Simulation summary

r²SCAN run on orthorhombic GaHfZn₂Zr [No. 38] finished: Im ε_inter at ħω = 3 eV = 16, Im ε_inter at ħω = 5 eV = 11
r²SCAN+U run on Cs3WF6 [P4/mnc] finished: average Bader volume per Cs atom = 36.2 Å^3, average Bader volume per W atom = 14.0 Å^3, average Bader volume per F atom = 16.9 Å^3
r²SCAN+rVV10 run on orthorhombic CaI₅K₂Li [No. 36] finished: electric field gradient (EFG) V_zz at lithium nuclei = 0.095 ×10²¹ V/m², lithium electric field gradient (EFG) asymmetry parameter = 0.47, modulus of the lithium nuclear quadrupole coupling e²Qq/h = 0.092 MHz, highest Li NQR frequency = 0.048 MHz, electric field gradient (EFG) V_zz at calcium nuclei = -1.22 ×10²¹ V/m², calcium electric field gradient (EFG) asymmetry parameter = 0.49
r²SCAN+rVV10 run on triclinic RbS₄Se [No. 2] finished: VB1–VB2 splitting = 0.63 eV
r²SCAN run on cubic In₈Pb₇Sr₂₁ [No. 225] finished: electric field gradient (EFG) V_zz at indium nuclei = -5.35 ×10²¹ V/m², indium electric field gradient (EFG) asymmetry parameter = 0.00, modulus of the indium nuclear quadrupole coupling e²Qq/h = 99.8 MHz, highest In NQR frequency = 16.6 MHz
r²SCAN+rVV10 run on monoclinic K₂LiPa₃S₈ [No. 8] finished: Fermi-level DOS including spin-orbit effects = 0.35 per eV per atom
r²SCAN+rVV10 shifted to the HSE06 gap run on monoclinic C₇H₁₉IN₂ [No. 4] finished: static refractive index n(0) = 1.65, optical permittivity ε_opt = 2.71, index of refraction at 589 nm = 1.67, zero-frequency electronic birefringence Δn(0) = 0.014, double refraction for 589 nm light = 0.016, Abbe's number = 41
r²SCAN run on Th3P2N2 [R-3m] finished: m_n* parallel to the (001) plane = 0.54 m0, electron mass parallel to the c-axis = 3.4 m0